DFT results

Q: What does DFT (r2SCAN) give for Rb₂Cu(H₂P₂O₇)₂·2H₂O (space group P-1)?
A: The root-mean-square displacement of hydrogen atoms along a at 298 K is 0.191 Å, the square root of the b-axis mean-square displacement of H at 298 K is 0.191 Å, the u_rms,∥c(H, 298 K) is 0.183 Å, the root-mean-square displacement of phosphorus atoms along a at 298 K is 0.110 Å, the square root of the b-axis mean-square displacement of P at 298 K is 0.125 Å and the u_rms,∥c(P, 298 K) is 0.120 Å.

Task: estimate the r2SCAN+rVV10 result for BaSrCa2Se4 (space group P2/m).
Answer: root-mean-square displacement of calcium atoms along a at 298 K 0.103 Å, square root of the b-axis mean-square displacement of Ca at 298 K 0.101 Å, u_rms,∥c(Ca, 298 K) 0.098 Å, root-mean-square displacement of selenium atoms along a at 298 K 0.096 Å, square root of the b-axis mean-square displacement of Se at 298 K 0.095 Å and u_rms,∥c(Se, 298 K) 0.096 Å

Q: What does r2SCAN+U give for MnPtAsO₆ (space group C2/c)?
A: The root-mean-square displacement of manganese atoms along a at 298 K is 0.067 Å, the square root of the b-axis mean-square displacement of Mn at 298 K is 0.058 Å, the u_rms,∥c(Mn, 298 K) is 0.069 Å, the root-mean-square displacement of platinum atoms along a at 298 K is 0.046 Å, the square root of the b-axis mean-square displacement of Pt at 298 K is 0.047 Å and the u_rms,∥c(Pt, 298 K) is 0.063 Å.

Task: estimate the r2SCAN+U result for monoclinic bismuth chromite.
Answer: root-mean-square displacement of bismuth atoms along a at 298 K 0.075 Å, square root of the b-axis mean-square displacement of Bi at 298 K 0.075 Å, u_rms,∥c(Bi, 298 K) 0.076 Å, root-mean-square displacement of chromium atoms along a at 298 K 0.058 Å, square root of the b-axis mean-square displacement of Cr at 298 K 0.058 Å and u_rms,∥c(Cr, 298 K) 0.057 Å